Computed values

When CsAsO3 [Pbcm] is calculated with DFT-r2SCAN, the ΔEf is -1.64 eV per atom.
We ran DFT-r2SCAN on FeSb3 [Im-3] and found that its ΔEf is 0.05 eV per atom.
When Lu2WO6 [P312] is calculated with DFT-r2SCAN, the ΔEf is -3.17 eV per atom.
When CaBiUN2 [Cmcm] is calculated with r2SCAN+rVV10, the ΔEf is -1.22 eV per atom.
We ran DFT-PBE on PrPt3Be [P4mm] and found that its ΔEf is -0.87 eV per atom.
When RbBiTi2O6 [R3m] is calculated with r2SCAN+rVV10, the ΔEf is -2.66 eV per atom.
When Bi2AuO2I3 [P4/nmm] is calculated with r2SCAN+rVV10, the ΔEf is -0.79 eV per atom.
We ran r2SCAN+D4 on LuCuSe2 [P21/c] and found that its ΔEf is -1.32 eV per atom.
We ran DFT-r2SCAN on Na7CuF9 [R3m] and found that its ΔEf is -2.74 eV per atom.
When Nb5Se4 [I4/m] is calculated with DFT-r2SCAN, the ΔEf is -0.80 eV per atom.
When CoPd4Be5 [P4/mmm] is calculated with DFT-r2SCAN, the ΔEf is -0.51 eV per atom.
When ReOsAl3Si [P4/mmm] is calculated with DFT-r2SCAN, the ΔEf is -0.55 eV per atom.
We ran r2SCAN+U+rVV10 on MoReCl7 [P2/c] and found that its ΔEf is -1.02 eV per atom.
We ran r2SCAN+U on CuVF7 [C2/m] and found that its ΔEf is -2.37 eV per atom.
When Ti5MnSb2 [I4/mcm] is calculated with DFT-r2SCAN, the ΔEf is -0.45 eV per atom.
We ran DFT-r2SCAN on CsCl-type CaTl and found that its ΔEf is -0.53 eV per atom. When it is measured, the formation enthalpy is -163.2 kJ/mol.